Simulation summary

Q: What does r2SCAN give for a vacant N site at the perfect screw dislocation of basal type in AlN (P6_3mc) (Burgers vector 1/3⟨11-20⟩, line along ⟨11-20⟩, core structure: shuffle set, in the middle of a six-membered ring, one defect per 12.4 Å of line) (remark: not checked against measurements)?
A: The charge transition level ε(+3/+1) at the dislocation core, relative to the bulk VBM is 1.09 eV, the charge transition level ε(+1/0) at the dislocation core, relative to the bulk VBM is 2.84 eV, the charge transition level ε(0/-1) at the dislocation core, relative to the bulk VBM is 3.24 eV, the charge transition level ε(-1/-2) at the dislocation core, relative to the bulk VBM is 4.47 eV, the ε(+3/+2) − E_VBM in the bulk is 0.25 eV and the ε(+2/+1) − E_VBM in the bulk is 0.46 eV.

Q: What does r2SCAN give for the C vacancy at the interstitial-type Frank partial dislocation in C (Fd-3m) (Burgers vector 1/3⟨111⟩, line along ⟨110⟩, fault plane (111), core structure: 5/7 ring, with every atom fourfold, one defect per 10.1 Å of line) (remark: not checked against measurements)?
A: The charge transition level ε(0/-1) at the dislocation core, relative to the bulk VBM is 2.98 eV, the ε(+1/0) − E_VBM in the bulk is 0.39 eV, the ε(0/-1) − E_VBM in the bulk is 1.81 eV and the ε(-1/-2) − E_VBM in the bulk is 4.19 eV.

Q: What does r2SCAN give for Hf interstitial at the perfect 60° dislocation in Si (Fd-3m) (Burgers vector 1/2⟨110⟩, line along ⟨110⟩, glide plane (111), core structure: glide set, with a 5/7 ring and its core atoms paired along the line, one defect per 15.4 Å of line) (remark: not checked against measurements)?
A: The ε(+1/0) − E_VBM in the bulk is 0.63 eV and the ε(0/-1) − E_VBM in the bulk is 0.72 eV.

Task: estimate the r2SCAN result for Cu on Zn's site at the threading mixed (a+c) dislocation in ZnO (P63mc) (Burgers vector 1/3⟨11-23⟩, line along [0001], glide plane (1-100), lowest core structure found, one defect per 10.4 Å of line) (remark: not checked against measurements).
Answer: ε(+1/0) − E_VBM in the bulk 0.09 eV

Q: What does HSE06 on r²SCAN geometries give for the In vacancy at the In core of the 30° Shockley partial in InP (F-43m) (Burgers vector 1/6⟨112⟩, line along ⟨110⟩, glide plane (111), core structure: glide set, with its core atoms paired along the line, one defect per 16.7 Å of line) (remark: not checked against measurements; includes the potential of a charged line, which depends on the cell; a neighbour fills the vacancy at the core or in the bulk)?
A: The charge transition level ε(+1/-1) at the dislocation core, relative to the bulk VBM is 1.05 eV.

Q: What does r2SCAN give for O_As at the Ga core of the vacancy-type Frank partial in GaAs (F-43m) (Burgers vector 1/3⟨111⟩, line along ⟨110⟩, fault plane (111), lowest core structure found, one defect per 16.0 Å of line) (remark: not checked against measurements; includes the potential of a charged line, which depends on the cell)?
A: The charge transition level ε(+1/-1) at the dislocation core, relative to the bulk VBM is 0.48 eV.

Task: estimate the r2SCAN result for Ge_P substitutional defect at a 30° Shockley partial with B core in BP (F-43m) (Burgers vector 1/6⟨112⟩, line along ⟨110⟩, glide plane (111), core structure: glide set, with its core atoms paired along the line, one defect per 12.8 Å of line) (remark: not checked against measurements; includes the potential of a charged line, which depends on the cell).
Answer: charge transition level ε(0/-1) at the dislocation core, relative to the bulk VBM 0.35 eV

Task: estimate the HSE06 on r²SCAN geometries result for Pt_Ge at the 30° Shockley partial in Ge (Fd-3m) (Burgers vector 1/6⟨112⟩, line along ⟨110⟩, glide plane (111), core structure: glide set, with its core atoms paired along the line, one defect per 16.1 Å of line) (remark: not checked against measurements; an electronic state is unsure).
Answer: ε(-1/-2) − E_VBM in the bulk 0.67 eV

Q: What does r2SCAN give for Fe on Al's site at the As core of the 90° Shockley partial in AlAs (F-43m) (Burgers vector 1/6⟨112⟩, line along ⟨110⟩, glide plane (111), core structure: glide set, with the double-period reconstruction, one defect per 16.1 Å of line) (remark: not checked against measurements)?
A: The ε(0/-1) − E_VBM in the bulk is 0.98 eV.

Task: estimate the r2SCAN result for nickel replacing silicon at the carbon-core 90° Shockley partial basal dislocation in SiC (P6_3mc) (4H polytype, Burgers vector 1/3⟨1-100⟩, line along ⟨11-20⟩, glide plane (0001), core structure: glide set, with the single-period reconstruction, one defect per 12.3 Å of line) (remark: not checked against measurements).
Answer: charge transition level ε(0/-1) at the dislocation core, relative to the bulk VBM 1.49 eV, charge transition level ε(-1/-2) at the dislocation core, relative to the bulk VBM 2.04 eV, ε(+1/0) − E_VBM in the bulk 0.33 eV, ε(0/-1) − E_VBM in the bulk 0.77 eV and ε(-1/-2) − E_VBM in the bulk 2.13 eV

Q: What does r2SCAN give for the tellurium vacancy in the core of the 30° Te-core Shockley partial in CdTe (F-43m) (Burgers vector 1/6⟨112⟩, line along ⟨110⟩, glide plane (111), lowest core structure found, one defect per 18.5 Å of line) (remark: not checked against measurements)?
A: The ε(+2/0) − E_VBM in the bulk is 0.78 eV.